When Ca3As2F (C2/c) is calculated with r²SCAN + spin-orbit coupling, the hole-band spin splitting is 0.00 meV, the valence-band spin-splitting coefficient α is 0.00 eV Å, the SOC-induced conduction-band spin splitting is 0.00 meV and the spin-splitting coefficient α for conduction electrons is 0.00 eV Å.